r²SCAN run on Ta₈V (space group No. 139), Sc replacing Ta (14-fold site), site fraction 1/24 (remark: doubtful) finished: substitution energy = 0.7 eV